Computed values

When the reaction SiOC(CH3)(CHC(CH3)(O))* → acac* + Si* on Si-terminated MnP-type RhSi(011) (axes b < a < c) (acac: acetylacetonate) is calculated with rev-vdW-DF2 (remark: not checked against measurements), the ΔE of reaction with adsorbates at infinite separation is 0.14 eV. When the reaction Rh(CH3)(CO)2* + H* → Rh(CO)2* + CH4* on Rh(211) is calculated with rev-vdW-DF2 (remark: this method puts whole depositions too far uphill), the ΔE of reaction with adsorbates at infinite separation is 0.00 eV. When cyclo[CH2CH2CH2CH2CH2CH2CHCH]* → cyclo[CH2CH2CH2CHCH2CH2CHCH]* + H* on Al-terminated θ-CuAl2(001) is calculated with rev-vdW-DF2 (remark: not checked against measurements), the ΔE of reaction with adsorbates at infinite separation is 0.52 eV. When the reaction [C4H10O3P]H* + Hf(NMe2)4 → [C4H10O3P]Hf(NMe2)3* + HNMe2 (Hf(NMe2)4 = tetrakis(dimethylamido)hafnium) at a full inhibitor layer of butylphosphonic acid (bound by BuPO3H2 + OH* → PC4H10O3* + H2O; 3.4 per nm²) on non-crystalline TiO2 with 4.1 surface OH groups per square nanometer (1.46 nm² cell) is calculated with optB88-vdW//r²SCAN+rVV10 (remark: not checked against measurements; one patch of a glass that a learned potential made; the separated products may be too high), the energy of the separated products relative to the separated reactants is -1.83 eV. When AlHCl_ads → AlCl_ads + H_ads on aluminum-terminated RuAl(100) is calculated with r²SCAN+rVV10//rev-vdW-DF2 (remark: this method puts whole depositions too far uphill), the ΔE of reaction with adsorbates at infinite separation is 0.88 eV. When the reaction CH2NH2* → CH2* + NH2* on Co(0001) is calculated with rev-vdW-DF2 (remark: not checked against measurements), the ΔE of reaction with adsorbates at infinite separation is -0.16 eV. When cyclo[CH2CH2CH2CH2CH2CH]_ads → cyclo[CH2CH2CH2CH2CHCH]_ads + H_ads at the copper (111) surface is calculated with optB88-vdW//rev-vdW-DF2 (remark: not checked against measurements), the ΔE of reaction with adsorbates at infinite separation is -0.06 eV. When SiCl2* → SiCl* + Cl* on Mo(110) precovered with 14.3 Si/nm² (1.12 nm² cell) is calculated with RPBE//rev-vdW-DF2 (remark: not checked against measurements; the surface itself rearranges; the layer rearranges into a higher form than its reference, and a lower one may exist), the ΔE of reaction with adsorbates at infinite separation is -0.33 eV. We ran optB88-vdW//rev-vdW-DF2 on the reaction Mo(N(CH3)2)4(NH)* → Mo(HN(CH3)2)(N(CH3)2)3N* on Mo/N-terminated β-Mo2N(001) (remark: this method puts whole depositions too far uphill) and found that its ΔE of reaction with adsorbates at infinite separation is 0.48 eV. When F atom transfer from adsorbed SiF2I2 to the Si-terminated (112) surface of tetragonal MoSi2, leaving SiFI2* is calculated with rev-vdW-DF2 (remark: not checked against measurements), the ΔE of reaction with adsorbates at infinite separation is -1.34 eV. When the reaction O-H* + PH3 → O-PH2* + H2 on dried amorphous SiO2, with strained, exposed Si and 1.4 free OH per nm² (1.45 nm² cell) is calculated with HSE06-D3(BJ)//r²SCAN+rVV10 (remark: not checked against measurements; one patch of a glass that a learned potential made; other bonds change too; the slab has a lower form), the E(adsorbed products) − E(separated reactants) is 0.14 eV, the energy of the separated products relative to the separated reactants is 0.17 eV and the by-product desorption energy is 0.04 eV. When the reaction SiHOC(CH3)(CHC(CH3)(O))* → SiOC(CH3)(CHC(CH3)(O))* + H* on Si-terminated NiSi2(111) is calculated with rev-vdW-DF2 (remark: not checked against measurements), the ΔE of reaction with adsorbates at infinite separation is 0.17 eV. We ran RPBE//rev-vdW-DF2 on the surface reaction CNH2* → CNH* + H* on the Si-terminated IrSi(011) surface (axes b < a < c) (remark: not checked against measurements) and found that its ΔE of reaction with adsorbates at infinite separation is 0.03 eV. We ran r²SCAN on r²SCAN+rVV10 geometries on the reaction B-O + H2 → B-H + H-O of one molecule with one B-O bond in BPSG with an atomic ratio B:P:Si = 3:2:14 (modeled as Si28B6P4O75) (lowest found in a search over such bonds) (remark: the same calculation in r2SCAN+rVV10 missed its lab check on reaction energies; the glass is a bond-switching model) and found that its energy of the product minus that of the free molecule plus the empty glass is 0.48 eV. When the etch step (*N)2(*NH)Si(NH2) + HCl(g) → (*N)(*NH)SiCl(NH2) + *NH (HCl breaking the Si-N back bond (to *N)) on β-Si3N4(0001) with a NH2 coverage of 6.0 nm⁻² and a NH coverage of 6.0 nm⁻² (1.50 nm² cell) is calculated with HSE06-D3(BJ)//r²SCAN+rVV10 (remark: not checked against measurements), the product energy with respect to the separated reactants is 0.58 eV. When the surface reaction HCOOH(ad) → COOH(ad) + H(ad) on ethylbenzene-modified Ru(0001) (1.3 molecules nm⁻²) (1.59 nm² cell, PhEt: ethylbenzene) is calculated with optB88-vdW//rev-vdW-DF2 (remark: not checked against measurements), the ΔE of reaction with adsorbates at infinite separation is -0.98 eV.